Simulation summary

Crystal	Space group	Functional	Hole mass (harmonic mean over directions) [m_e]
Cd5ZnSe3Te3	No. 6	r²SCAN	0.236